| Crystal | Case | Method | Remark | Isotropic hyperfine constant a(²⁹Si) [MHz] | Anisotropic ²⁹Si hyperfine constant b (A∥ = a + 2b) [MHz] |
|---|---|---|---|---|---|
| Si | complex formed by platinum at a substitutional site and a carbon interstitial, charge -1, spin 1/2, about Cs symmetry, nucleus: Si with 4 Si at 2.33 to 2.37 Å, 3.29 Å from the atom with the most spin, mean of 2 alike | r2SCAN on HSE06 geometries | the isotropic part lacks core polarization | -55.3 | -5.22 |